First-principles data

the reaction SiH3SiH* → SiH3* + SiH* on Ru/Si-terminated CsCl-type RuSi(110) was studied in harmonic transition-state theory on RPBE//rev-vdW-DF2 (remark: a bond is so stretched that an adsorbate may be little more than its pieces), where its 200 °C forward rate constant, log10(k/s⁻¹) equals 6.4, its 300 °C forward rate constant, log10(k/s⁻¹) equals 7.5 and its 400 °C forward rate constant, log10(k/s⁻¹) equals 8.3.

Br atom transfer from adsorbed AlH2Br to the Al-terminated Al3Ti(110) surface, leaving AlH2* was studied in rev-vdW-DF2 (remark: this method missed its lab check; the top lies below the separated reactants or products), where its transition-state energy relative to the adsorbed reactant equals 0.21 eV and its transition-state energy referenced to the vapour-phase reactant equals -1.75 eV.

Within ωB97X-D3(BJ), the gas-phase formation of NbClF4 and TiCl3F from NbF5 and TiCl4 via ligand exchange is found to have a r(Nb–F) of the reacting bond in the first reactant of 1.87 angstrom, a Mayer bond order of the reacting Nb-F bond in the first reactant of 0.93, a Hirshfeld charge q_Nb in reactant 1 of 1.16 e, a Ti–Cl bond length (reacting bond, second reactant) of 2.16 angstrom, a Ti-Cl Mayer BO (reacting bond, reactant 2) of 1.20 and a q(Ti) (Hirshfeld, second reactant) of 0.42 e.

polar orthorhombic (Pca21) Hf0.5Zr0.5O2 with Sc on 6.25% of the cation sites and compensating vacancies on 1.56% of the O sites ((001) film at -2% biaxial strain, one quasi-random Hf15Zr15Sc2O63 cell, uniform polarization reversal with oxygen crossing the cation planes, through Pbcm) was studied in HSE06 on r²SCAN+rVV10 geometries (remark: not checked against measurements), where its switching barrier Eb equals 155.1 meV per formula unit.

one Ir adatom on strained Cu(111) (εxx = εyy = +3%) was studied in transition-state theory on r²SCAN+rVV10 (remark: not checked against measurements; functionals disagree on its spin; only a scale, as the barrier is under 3 kT), where its adatom hop rate per path along the easy diffusion direction at 25 °C equals 7.1e+11 s⁻¹, its adatom hop rate per path along the easy diffusion direction at 100 °C equals 8.5e+11 s⁻¹, its adatom hop rate per path along the easy diffusion direction at 250 °C equals 1e+12 s⁻¹ and its adatom hop rate per path along the easy diffusion direction at 400 °C equals 1.2e+12 s⁻¹.

Within dielectric-dependent range-separated hybrid r²SCAN, substrate-free 1L black phosphorus (phosphorene) with one adsorbed In atom is found to have a preferred charge state when the Fermi level lies at the middle of the band gap of 1 e, a most positive stable charge state of 1 e and a lower end of the range of stable charges of 0.00 e.

A Si atom (bonded to 4 O at 1.61 to 1.62 Å; 5.9 Å into the amorphous SiO2 from the interface) in a stack of SiO2 on Si0.5Ge0.5(001) strained to Si was studied in PBEsol ΔSCF on HSE06 geometries (remark: atoms' shifts narrowly missed their lab check; one small model of the interface; the alloy is an ordered stand-in; the frozen core made Si's shifts 12% too large in test molecules; includes this model's interface dipole), where its Si 2p CLS vs. mean BE inside Si0.5Ge0.5 equals 3.88 eV, its initial-state contribution to the Si 2p core-level shift relative to the mean line inside the Si0.5Ge0.5 equals 1.46 eV and its final-state part of the Si 2p CLS (vs. Si0.5Ge0.5 interior mean) equals 2.42 eV.

the gas-phase dissociation AsF2Br⁻ → AsFBr + F⁻ was studied in ωB97M-V//ωB97X-D3(BJ) (remark: not checked against measurements), where its 0 K dissociation energy equals 2.77 eV.

the gas-phase dissociative electron attachment e⁻ + BF2I → BFI⁻ + F was studied in r²SCAN-D4//ωB97X-D3(BJ) (remark: not checked against measurements), where its thermochemical onset at 0 K equals 5.23 eV.

Sn_Al at the ISF on the (111) plane in aluminum (Al) (Fm-3m, No. 225) (relative to the bulk site) was studied in RPBE on rescaled r²SCAN geometries (VASP) (remark: not checked against measurements), where its segregation energy in a hexagonally stacked layer 1.2 Å from the fault centre equals -0.089 eV and its E_site at d = 3.5 Å from the fault center (cubic layer) equals -0.013 eV.

Within HSE06 ΔSCF on r²SCAN+rVV10 geometries, an I atom (in I3Ti; bonded to Ti) of reacted TiI4 (split into I3Ti (on Si) and I (on Si)) on bare Si(100), with buckled dimers (p(2×2)) (coverage 0.85 per nm²) (remark: not checked against measurements; other products may be lower; less sure, as electrons probably drifted into a level that the hole pulls down) is found to have a core-level I 3d5/2 binding-energy shift (relative to I bonded to Ti in gaseous titanium tetraiodide) of -1.57 eV.

Within transition-state theory on r²SCAN+rVV10 with PBEsol's prefactor, a homoepitaxial Ru adatom at the A step of Ru(0001) (square microfacet, In in every third edge site) (remark: this method missed its lab check on barriers; the adatom is metastable, as it's lower once it enters or rearranges the surface; the slab's magnetism may be an artefact; the added element's arrangement is assumed) is found to have a per-path rate constant for interlayer hopping down the step at 25 °C of 0.075 s⁻¹, a per-path rate constant for interlayer hopping down the step at 100 °C of 44 s⁻¹, a per-path rate constant for interlayer hopping down the step at 250 °C of 63000 s⁻¹ and a per-path rate constant for interlayer hopping down the step at 400 °C of 3.5e+06 s⁻¹.

Within r²SCAN + Landauer transport, the (31-41) twin boundary of TiB2 with the AlB2 structure (remark: this method missed its lab check on pure metals' clean boundaries) is found to have a specific resistance of 4.02 fΩ m², an average probability of electron reflection of 58.3 % and an areal Landauer conductance of 0.1450 ×10¹⁵ S/m².

Within HSE06, Sb on C's site in C (Fd-3m) (net spin 0 μB at charge +1 and 1 μB at charge 0) is found to have a configuration coordinate displacement ΔQ for the +1/0 transition of 1.12 amu^½ Å and a largest single-atom relaxation between charge states +1 and 0 of 0.09 angstrom.

substitutional S on the Si site at the Si-terminated CoSi2(111)/Ru(0001) coincidence interface (one impurity atom per 0.86 nm², near-coincidence match of 7:13 surface cells, in-plane rotation 5.2°, misfit accommodated by straining the ruthenium 2% and 2%) was studied in r2SCAN (remark: not checked against measurements; an idealized interface, with no sites tried inside the Ru; the conductor would break within itself first), where its bulk-to-free-surface segregation energy of a substitutional solute, bulk CoSi2 to CoSi2 fracture surface (negative ⇒ segregation favoured) equals -2.02 eV.

Within r2SCAN, C on O's site next to S on O's site in monoclinic HfO2 (P21/c) (charge +4, at a 3-fold site of O, C1 symmetry, local vibrational mode: the 3rd highest of 3) (remark: its lab check passed, but had no case like this; may lie within the host's longitudinal optical band) is found to have a change in harmonic wavenumber when the defect's carbon-12 atom is replaced by carbon-13 of -3.8 cm⁻¹.

Within r2SCAN, Ru at the coincidence interface between Cu(111) and bcc Ta(110) (one impurity atom per 0.78 nm², near-coincidence match of 14:10 surface cells, in-plane rotation 10.2°, misfit accommodated by straining the tantalum 3.1% and -2.7%) (remark: not checked against measurements; an idealized interface, with no sites tried inside the Ta) is found to have an E_seg,min (from a bulk Cu substitutional site, negative if bound) of -1.23 eV.

Within RPBE//rev-vdW-DF2, the reaction Al(acac)(CH3)* → Al(CH3)* + acac* on Mo(110) (acac: acetylacetonate) (remark: DFT didn't follow the whole path) is found to have a transition-state energy relative to the adsorbed reactant of 0.55 eV.

Within ωB97M-V//r²SCAN+rVV10, AsH3 adsorbed on methylated a-SiO2 slab modeling SiOCH, bearing 2.8 Si-CH3 groups and 1.4 OH groups per nm² (1.45 nm² supercell) (remark: not checked against measurements; one patch of a glass that a learned potential made; the slab may have a lower form) is found to have an adsorption energy of the intact molecule, negative when bound of -0.39 eV.

Within HSE06 on r²SCAN geometries, an O atom (bonded to 2 In and 2 Zn; 3.15 Å from the defect) at an O vacancy (charge 0; the missing O was bonded to 3 In; nearest metals In at 2.0 Å, Zn at 2.2 Å, In at 2.4 Å, In at 2.5 Å and In at 2.9 Å) in amorphous phase of In-Ga-Zn-O with 5:1:3 cation stoichiometry (remark: such values missed their lab check; a learned potential made the glass; the structure isn't a minimum in HSE06; it may ionize in a larger cell) is found to have an oxygen-17 quadrupolar coupling C_Q of 3.24 MHz.

gaseous TiI4 (name: titanium tetraiodide) was studied in ωB97M-V//ωB97X-D3(BJ) (remark: not checked against measurements; unsure, as CCSD(T) disagrees), where its adiabatic electron affinity (EA_a) equals 3.53 eV.

Within PBEsol, polar o-HfO2 with 6.25% of the cations replaced by Co and 3.12% of the O sites left vacant as compensation (no applied stress, one SQS realization with cell contents Hf30Co2O62) (remark: not checked against measurements) is found to have an a lattice parameter of 5.213 angstrom, a b-axis lattice parameter of 5.011 angstrom and a c-axis length of 5.062 angstrom.

the gas-phase reaction NH3 + cyclo[OSiH2OSiH2OSiH2OSiH2] → NH2SiH2OSiH2OSiH2OSiH2OH (second reactant: a molecular model of a siloxane ring of four Si; surface modeled: silica) was studied in PW6B95-D3(BJ)//ωB97X-D3(BJ) (remark: not checked against measurements), where its activation enthalpy at 298 K relative to the separated reactants on the singlet surface equals 116.4 kJ/mol.

A sodium dopant on a lead site in tetragonal perovskite lead titanate was studied in HSE06 (remark: not checked against measurements), where its highest stable charge state equals 0.00 e and its lowest stable net charge equals -1 e.

Within r²SCAN+rVV10//rev-vdW-DF2, the reaction HMe-amd* → Me-amd* + H* on Si-terminated MnP-type RhSi(011) (axes b < a < c) (HMe-amd: N,N'-dimethylacetamidine, Me-amd: N,N'-dimethylacetamidinate) (remark: the same calculation in rev-vdW-DF2 missed its lab check) is found to have a transition-state energy relative to the adsorbed reactant of 0.76 eV and a transition-state energy referenced to the vapour-phase reactant of -1.54 eV.

Within PBEsol (partly with r²SCAN force constants) + T-matrix and Boltzmann transport, Y on Al's site in wurtzite AlN (P63mc) (neutral, 1e20 defects/cm³) (remark: the same calculation in r2SCAN missed its lab check) is found to have a ⟨τph-def⁻¹⟩ at 2 THz of 3.0 ns⁻¹, a ⟨τph-def⁻¹⟩ at 3 THz of 70 ns⁻¹, a ⟨τph-def⁻¹⟩ at 4 THz of 430 ns⁻¹, a ⟨τph-def⁻¹⟩ at 6 THz of 94 ns⁻¹, a ⟨τph-def⁻¹⟩ at 8 THz of 95 ns⁻¹ and a ⟨τph-def⁻¹⟩ at 12 THz of 61 ns⁻¹.

A freestanding 1.11-nm-thick (111)-oriented thin film of iridium (Ir) (Fm-3m, No. 225) (5 atomic layers thick, top surface covered by an ordered oxygen overlayer at 7.8 atoms nm⁻²) was studied in PBEsol on rescaled r²SCAN geometries (remark: not checked against measurements), where its E_ads per O atom (vs. ½ O2, negative = exothermic, ZPE excluded) equals -1.82 eV.

Within PBEsol (partly with r²SCAN force constants) + T-matrix and Boltzmann transport, P on Ge's site in diamond-cubic Ge (Fd-3m) (charge +1, no free-carrier scattering, 1e20 defects/cm³) (remark: the same calculation in r2SCAN missed its lab check on dopants that give free carriers; the host's gap nearly or wholly closes in this functional) is found to have an average defect scattering rate of 0.5 THz phonons from mass contrast alone of 0.0045 ns⁻¹, an average defect scattering rate of 1 THz phonons from mass contrast alone of 0.078 ns⁻¹, an average defect scattering rate of 1.5 THz phonons from mass contrast alone of 0.57 ns⁻¹, an average defect scattering rate of 2 THz phonons from mass contrast alone of 3.7 ns⁻¹, an average defect scattering rate of 3 THz phonons from mass contrast alone of 16 ns⁻¹ and an average defect scattering rate of 4 THz phonons from mass contrast alone of 3.5 ns⁻¹.

Within ωB97M-V//PBE0-D3(BJ), the gas-phase reaction CH2CCCCH2 → CH2CCCCH + H is found to have a ΔH_rxn at 298 K of 338.9 kJ/mol.

The etch step (*N)HfF3 + HF(g) → *NH + HfF4(g) (HF breaking the last Hf-N back bond; once the site has reacted with 2 HF; Hf in place of the reacting Si atom; the site also has a dative bond to *NH2) on β-Si3N4(0001) with 6.0 NH2 and 6.0 NH per nm² (1.50 nm² cell) was studied in r²SCAN+rVV10, where its Δμ per cell along the outward normal (final minus initial surface, any gaseous product removed) equals 0.69 e Å.

polar o-ZrO2 with 6.25% of the cations replaced by Ga and 1.56% of the O sites left vacant as compensation (ε_biax = +1%, (001) film, one Zr30Ga2O63 SQS, monodomain, axes: 1 long, 3 along P (P = 0 in fluorite)) was studied in LDA (remark: not checked against measurements), where its clamped-film piezoelectric coefficient d33,f along the film normal equals -4.71 pm/V.

Within scalar-relativistic Hartree-Fock, an isolated pair of neutral He and Mg atoms (lowest electronic state found, relative to the separate atoms) (remark: not checked against measurements) is found to have an interaction potential at an internuclear distance of 2 Å of 0.818 eV, an interaction potential at an internuclear distance of 2.2 Å of 0.571 eV, an interaction potential at an internuclear distance of 2.4 Å of 0.392 eV, an interaction potential at an internuclear distance of 2.6 Å of 0.265 eV, an interaction potential at an internuclear distance of 2.8 Å of 0.176 eV and an interaction potential at an internuclear distance of 3 Å of 0.116 eV.